* RuNi$_{3}$GeSi$_{3}$ (Pm, No. 6): LDA density of states within about 0.2 eV of the Fermi energy 0.237 states/eV per atom